First-principles data

r2SCAN predicts that a phosphorus interstitial in zinc-blende GaAs (net charge -1 e) has a shortest P–As interatomic distance of 2.25 Å, a k_stretch(P–As) for the nearest As of 11.3 eV/Å², a shortest P–Ga interatomic distance of 2.27 Å, a k_stretch(P–Ga) for the nearest Ga of 9.4 eV/Å², a 2nd shortest P-Ga interatomic distance around P of 2.30 Å and a k_stretch(P–Ga) for the 2nd closest Ga atom to P of 8.6 eV/Å².